Ni$_2$Zr$_2$Hf$_3$ in C2/m, no. 12
functional: DFT (r2SCAN)
abs. cross section per particle volume (small sphere in water, 400–700 nm): 15 μm²/μm³
abs. cross section per particle volume (small sphere in water, 700–1350 nm): 4.5 μm²/μm³

RuLiF$_6$ in R-3, no. 148
functional: DFT (r2SCAN)
average spin moment m$_s$ per Ru site including the moments it induces: 3 μB

BaPrMn2O5 in P4/mmm, no. 123
functional: r2SCAN+U
K$_0$: 131 GPa

C$_{16}$H$_{16}$BrNO$_4$ in Cc, no. 9
functional: r2SCAN+rVV10
m$_h$* along b: 6.9 m_0
effective mass of holes at 11° to the c-axis: 10 m_0
effective mass of holes at 11° to the bc-plane normal: 19 m_0

Rh$_2$MnO$_6$ in P4$_2$/mnm, no. 136
functional: r2SCAN+U
Mn–O nearest-neighbor distance: 1.90 Å
Rh–O nearest-neighbor distance: 1.94 Å

SnCa$_3$Sr$_3$S$_8$ in R-3m, no. 166
functional: r2SCAN+rVV10
Sn–S nearest-neighbor distance: 2.61 Å
Ca–S nearest-neighbor distance: 2.85 Å
Sr–S nearest-neighbor distance: 2.95 Å

TiMnSr$_2$O$_6$ in Fm-3m, no. 225
functional: r2SCAN+U
ΔE to next VB (same spin): 0.00 eV

CuRh$_2$Ni in I-4m2, no. 119
functional: DFT (r2SCAN)
3d-projected local density of states at the Fermi level per eV per nickel atom: 1.08
4d-projected local density of states at the Fermi level per eV per rhodium atom: 1.47
3d-projected local density of states at the Fermi level per eV per copper atom: 0.50

Ag7MnF12 in P-1
functional: r2SCAN+U
ΔE$_f$: -1.55 eV atom⁻¹

Hg$_2$NaO$_2$I in P6$_2$22, no. 180
functional: DFT (r2SCAN)
modulus of the oxygen nuclear quadrupole coupling e²Qq/h: 8.01 MHz
highest O NQR frequency: 2.25 MHz
V$_{zz}$ at the I nucleus: 7.25 ×10²¹ V/m²
quadrupole asymmetry parameter for iodine: 0.59
modulus of the iodine nuclear quadrupole coupling e²Qq/h: 121 MHz
highest I NQR frequency: 34.2 MHz

W$_2$TiSi$_6$ in C222, no. 21
functional: DFT (r2SCAN)
density of states at the Fermi energy: 0.32 per eV per atom

Ru2AlB2 in I4/mmm, 99Ru Mössbauer spectrum
functional: DFT (r2SCAN)
δ$_{IS}$ (Ru, rel. to Ru metal): -0.16 mm/s
Mössbauer quadrupole coupling of ruthenium: -0.63 mm/s
V$_{zz}$ at the Ru nucleus: -8.13 ×10²¹ V/m²
quadrupole asymmetry parameter for ruthenium: 0.00

PtTa$_2$Ti in Ama2, no. 40
functional: DFT (r2SCAN)
3d-projected electron count per Ti site in the occupied bands: 2.9
Ti 3d-band center vs. E$_F$ (occupied states): -1.76 eV
5d-projected electron count per Ta site in the occupied bands: 4.1
Ta 5d-band center vs. E$_F$ (occupied states): -2.38 eV
5d-projected electron count per Pt site in the occupied bands: 8.7
Pt 5d-band center vs. E$_F$ (occupied states): -4.55 eV

NbTiEuNaO$_6$F in Imma, no. 74
functional: DFT (r2SCAN)
V$_{zz}$ at the Na nucleus: -1.01 ×10²¹ V/m²
quadrupole asymmetry parameter for sodium: 0.32
modulus of the sodium nuclear quadrupole coupling e²Qq/h: 2.53 MHz
highest Na NQR frequency: 1.29 MHz
V$_{zz}$ at the Ti nucleus: 4.25 ×10²¹ V/m²
quadrupole asymmetry parameter for titanium: 0.44

Bi$_2$Pd$_8$As in C2/m, no. 12
functional: DFT (r2SCAN)
mean Pd Bader volume: 16.7 Å3
mean Bi Bader volume: 20.1 Å3
mean As Bader volume: 14.1 Å3

CoFe$_2$V in P4/mmm, no. 123
functional: DFT (r2SCAN)
⟨q$_{Bader}$⟩(V): 0.82 e
⟨q$_{Bader}$⟩(Fe): -0.23 e
⟨q$_{Bader}$⟩(Co): -0.36 e

SnMnS$_3$ in Pnma, no. 62
functional: r2SCAN+rVV10
manganese site moment: 3.11 μB

C$_9$H$_9$N$_5$O$_3$ in Cc, no. 9
functional: r2SCAN+rVV10
E$_{hull}$: 399 meV/atom
E$_{coh}$: 4.80 eV atom⁻¹
ρ: 1.55 g/cm^3

Sn$_{12}$Au$_4$Ba in Im-3, no. 204
functional: DFT (r2SCAN)
bare Drude plasma energy: 3.08 eV
lowest plasmon frequency: 12.43 eV
plasmonic quality factor −ε$_1$/ε$_2$ at 633 nm: 0.32
percentage of solar radiation absorbed by an opaque slab: 34 %
light transmittance τ$_v$ of a 10 nm layer: 15 %
mean imaginary part of the interband dielectric function from 800 to 2500 nm: 52

Nb$_2$Li$_{16}$ON$_8$ in R-3, no. 148
functional: DFT (r2SCAN)
DOS effective mass m$_d$* of the conduction band: 2.7 m_0
conduction-band effective DOS at room temperature: 1.1e+20 per cm³
E$_{CB2}$ − E$_{CB1}$: 0.19 eV
m$_h$: 4.4 m_0
m$_{dh}$*: 12 m_0
effective density of states in the valence band at room temperature: 1.1e+21 per cm³

SbSe in C2/m, no. 12
functional: r2SCAN+rVV10
interband contribution to ε$_2$ at 0.5 eV: 19
interband contribution to ε$_2$ at 0.75 eV: 14
interband contribution to ε$_2$ at 1 eV: 11
interband contribution to ε$_2$ at 1.25 eV: 12
interband contribution to ε$_2$ at 1.5 eV: 12
interband contribution to ε$_2$ at 2 eV: 12

AlGaPdBa in R3m, no. 160
functional: DFT (r2SCAN)
5d-projected local density of states at the Fermi level per eV per barium atom: 0.83
4d-projected local density of states at the Fermi level per eV per palladium atom: 0.23
4s-projected local density of states at the Fermi level per eV per gallium atom: 0.042
4p-projected local density of states at the Fermi level per eV per gallium atom: 0.57
3p-projected local density of states at the Fermi level per eV per aluminum atom: 0.52

YbCaRb$_2$Sb$_2$ in P-4m2, no. 115
functional: r2SCAN+rVV10
modulus of the calcium nuclear quadrupole coupling e²Qq/h: 1.50 MHz
highest Ca NQR frequency: 0.321 MHz
V$_{zz}$ at the Sb nucleus: 4.38 ×10²¹ V/m²
quadrupole asymmetry parameter for antimony: 0.05
modulus of the antimony nuclear quadrupole coupling e²Qq/h: 57.5 MHz
highest Sb NQR frequency: 17.2 MHz

Zn2SnSiN4 in I-4
functional: DFT (r2SCAN)
stiffness coefficient c$_{16}$: -1.8 GPa